Computed values

When the band of the C-C stretch of CH bonded to two C and Ru (mixed with the bend of CH bonded to two C and Ru; the 3rd highest in wavenumber of 3 such; one mode per cell) at the reacting site before the step C5H5* → C5H4* + H* (earlier: Cp is adsorbed alone) on Ru(0001) with no preadsorbed species (simulation cell of 1.0 nm²) is calculated with DFT (PBEsol) (remark: not checked against measurements), the IR band intensity per simulation cell (electric field along the surface normal) is 0.0 km/mol. We ran hybrid DFT (HSE06) on Nb_Al in α-Al2O3 (R-3c) (total magnetic moment 0 μB for q = +2 and 1 μB for q = +1) and found that its trap level Et − Ev (2+/+) is 3.57 eV and its trap depth Ec − Et (2+/+) is 4.54 eV. When Ti on Al's site next to interstitial H in wurtzite AlN (P63mc) (net spin 0 μB at charge +2 and 1 μB at charge +1, in a metastable form at charge +1) is calculated with hybrid DFT (HSE06) (remark: one charge is never the lowest (negative U); the pair isn't bound at some charges; from an extrapolated curve; such barriers missed their lab check, and real ones can be far lower), the classical barrier for electron capture at charge state +2 (configuration-coordinate diagram) is 0.95 eV. When the reaction O-H* + O-Mg(EtCp)* → (O)2Mg* + EtCpH (later ligand exchange; following O-H* + Mg(EtCp)2 → O-Mg(EtCp)* + EtCpH; the grafted Mg is bonded to one O and one OH of the surface) on non-crystalline SiO2 bearing 4.1 surface OH groups per nm² (simulation cell of area 1.45 nm²) is calculated with HSE06-D3(BJ)//r²SCAN+rVV10 (remark: one patch of a glass that a learned potential made), the computed thin-slab band gap with surface states for the starting surface is 4.43 eV, the vacuum-referenced highest occupied level of the unreacted slab is -6.03 eV, the E_LUMO of the slab vs. vacuum (before the step) is -1.61 eV, the computed energy gap of the thin slab including surface states at the reaction's saddle point is 5.25 eV, the computed E_gap (thin slab, incl. surface states, after reaction, any gas product removed) is 5.42 eV and the slab HOMO energy vs. vacuum after reaction (any gas-phase product removed) is -8.45 eV. When Ru at the coincidence interface of Rh(111) with N-terminated wurtzite AlN(000-1) (one solute atom per 0.75 nm², matched at 4:3 surface cells, rotated by 30°, AlN strained by -0.1% and -0.1%) is calculated with DFT (r2SCAN) (remark: this method missed its lab check; an idealized interface, with no sites tried inside the AlN; includes a transfer of charge that parted faces wouldn't have), the change in ideal work of separation per segregant atom, Rice-Wang thermodynamic model, segregant on the AlN fracture surface (negative if embrittling) is 0.56 eV and the solute-induced change in the work of separation per unit area, with the solute left on the AlN fracture surface is 0.12 J/m². We ran DFT (r2SCAN) on InGaZnO4 (R3m) containing 1.4×10²¹ cm⁻³ of Ta_Zn defects (11.1% of Zn sites) (host crystal with unmixed Ga and Zn layers at its undoped r2SCAN lattice constants, regularly spaced neutral dopants on sites with mirror symmetry only, without spin-orbit effects) (remark: not checked against measurements; another form is close in energy, and other methods may prefer it) and found that its ΔE_VBM (doped minus undoped, host cores aligned) is -0.201 eV, its spectral weight PKm(k) of the valence band edge state is 63 %, its projection of the VBM state onto Ta is 0.3 %, its minority-spin VBM minus majority-spin VBM is 0.003 eV, its conduction-band shift ΔEc relative to the undoped crystal, aligned at the host cores is -0.083 eV and its Bloch spectral weight of the CB edge is 99 %. When a Ga atom (bonded to 5 O; 3.44 Å from the defect) at interstitial H (charge -1; as H on metal; nearest metals In at 1.8 Å, In at 2.1 Å, In at 2.8 Å, Ga at 3.1 Å and In at 3.2 Å) in amorphous 2:1:1 indium-gallium-zinc oxide is calculated with DFT (r2SCAN) (remark: not checked against measurements; a learned potential made the glass; usually not the lowest form at this charge; without the cell's charged background, about 0.2 eV higher per unit of positive charge; with the core hole its sign may differ), the Ga 1s binding energy shift without final-state effects, relative to the Ga average in the defect-free film is -0.09 eV and the initial-state Ga 1s core-level shift (CLS) from the same atom's binding energy in the pristine structure is -0.26 eV. We ran RPBE on r²SCAN geometries on Co migration by the vacancy mechanism in NiSi2 (Fm-3m) (starting from Co on Si's site and a vacancy of Si, whose lowest pair has Co moved to Ni's site, rich limits set by the pure elements or spontaneous vacancies, ignoring other compounds) (remark: the same calculation in r2SCAN missed its lab check; an upper bound; diffusion in real samples may be far faster) and found that its activation energy of diffusion with equilibrium vacancies, Ni-rich is 1.55 eV and its activation energy of diffusion with equilibrium vacancies, Si-rich is 2.02 eV.